Within PET-OMat-S (machine-learned potential), CoSi [Pmmn] is found to have a wavenumber of the lowest-lying optical phonon at the Brillouin zone centre (negative if imaginary) of 161.9 cm-1.
Pb2TiMoO6 [P4/mmm] was studied in CHGNet 0.3.0 (machine-learned potential) (remark: without LO-TO splitting), where its highest Γ-point phonon frequency equals 590 cm-1.
Within vdW-DF, orthorhombic Sr$_{2}$ZrSnO$_{6}$ [Amm2] is found to have an electron band mass of 0.31 mₑ.
Within DFT-PBEsol, trigonal NbMoN$_{2}$ [P-3m1] is found to have a volume per atom of 10.2 Å³/atom.
trigonal GaAlAsSb [P3m1] (under 1 GPa) was studied in DFT-PBE (remark: without LO-TO splitting), where its highest Γ-point phonon frequency equals 318 cm-1.
rhombohedral Zn$_{6}$Se$_{5}$Te [R3] was studied in PW91, where its electron band mass equals 0.11 mₑ.
Within DFT-PBEsol, rutile manganese(IV) oxide (uniaxial strain ∥ [110]: +1.5%) is found to have a net spin moment of 0.00 μB/atom.
hexagonal Cd$_{2}$In$_{2}$O$_{5}$ [P6$_{3}$/mmc] was studied in DFT-PBE, where its incompressibility equals 116 GPa.